{"formula": "monoclinic Ni3Sn4(20-1)/orthorhombic CaH2(001) interface", "xc": "r²SCAN+rVV10", "remark": "this method failed a lab check: work of separation", "separation work [J/m²]": 1.02}
{"formula": "hexagonal WS2(0001) deposited on cubic PbTe(100)", "xc": "r²SCAN+rVV10 with HSE06 band edges", "VBO (WS2 − PbTe) [eV]": -0.685, "CBO (WS2 − PbTe) [eV]": 0.434}
{"formula": "zincblende ZnS", "xc": "r2SCAN meta-GGA", "formation energy from the elements [eV atom⁻¹]": -1.0, "measured": "formation enthalpy -203 kJ/mol, or -1.05 eV/atom (β)"}
{"formula": "monoclinic Ni3Sn4(001)/kesterite Cu2ZnGeTe4(001) interface", "xc": "r²SCAN+rVV10", "shortest interatomic distance across the interface [Å]": 2.29, "interface dipole [eV]": -0.801}
{"formula": "BaNi2Si2", "sg": "Cmcm", "case": "partner: Cu(111), face: (1 1 2)", "xc": "r²SCAN+rVV10", "DFT (r2SCAN+rVV10) work of adhesion to the copper (111) surface [J/m²]": 2.15, "wetting ratio with the copper (111) surface calculated using r2SCAN with the rVV10 van der Waals correction": 0.58, "interfacial energy γ with the copper (111) surface calculated using r2SCAN+rVV10 [J/m²]": 0.99}
{"formula": "fcc Ag(100)/orthorhombic Ba2PdF6(100) interface", "xc": "r²SCAN+rVV10", "shortest interatomic distance across the interface [Å]": 2.41, "interface dipole [eV]": -0.428}
{"formula": "P-3m1 SrMg2As2(0001) on Fm-3m Cs2ZrCl6(111)", "xc": "r²SCAN+rVV10 with HSE06 band edges", "VBO (SrMg2As2 − Cs2ZrCl6) [eV]": 4.36, "CBO (SrMg2As2 − Cs2ZrCl6) [eV]": 1.29}
{"formula": "AlAs0.1875P0.8125/In0.125Al0.625Ga0.25As0.375P0.625 on AlAs0.375P0.625(001)", "xc": "HSE06 with spin–orbit coupling", "CBO (In0.125Al0.625Ga0.25As0.375P0.625 − AlAs0.1875P0.8125) [eV]": 0.286, "VBO (AlAs0.1875P0.8125 − In0.125Al0.625Ga0.25As0.375P0.625) [eV]": -0.375, "calculated band gap of AlAs0.1875P0.8125 [eV]": 2.08, "calculated band gap of In0.125Al0.625Ga0.25As0.375P0.625 [eV]": 1.99}
{"formula": "cubic Ir(110)/trigonal Te(10-10) interface", "xc": "r²SCAN+rVV10", "remark": "this method failed a lab check: work of separation", "separation work [J/m²]": 2.97}
{"formula": "Cmcm Sr3Sn2O7(100) on P-4m2 Si3Ge(210) [diamond structure (310)]", "xc": "r²SCAN+rVV10 with HSE06 band edges", "VBO (Sr3Sn2O7 − Si3Ge) [eV]": -3.39, "CBO (Sr3Sn2O7 − Si3Ge) [eV]": -0.0834}
{"formula": "bcc Li(110)/monoclinic Ta6S(10-1) interface, lattice match 4", "xc": "r²SCAN+rVV10", "separation work [J/m²]": 1.89, "shortest interatomic distance across the interface [Å]": 2.31, "work function of Li minus that of Ta6S [eV]": -0.655}
{"formula": "Pnma TlF3(010) on P63/mmc MoTe2(0001)", "xc": "r²SCAN+rVV10", "separation work [J/m²]": 0.565, "shortest interatomic distance across the interface [Å]": 2.98, "interface dipole [eV]": 2.75}
{"formula": "Ti(0001) deposited on LaScO3(010)", "xc": "r²SCAN+rVV10 with HSE06 band edges", "n-type SBH [eV]": 1.92}
{"formula": "SiO2(100) [P4_12_12] deposited on orthorhombic Ba2ZnSb2(010), lattice match 2", "xc": "r²SCAN+rVV10 with HSE06 band edges", "VBO (SiO2 − Ba2ZnSb2) [eV]": -5.31, "CBO (SiO2 − Ba2ZnSb2) [eV]": 1.63}
{"formula": "monoclinic LaTaO4(100)/orthorhombic Sb2Se3(100) interface", "xc": "r²SCAN+rVV10", "separation work [J/m²]": 0.370, "shortest interatomic distance across the interface [Å]": 2.40, "interface dipole [eV]": -0.412}
{"formula": "Sr3Si2As4", "sg": "C2/c", "xc": "TASK", "calculated bandgap energy [eV]": 1.8}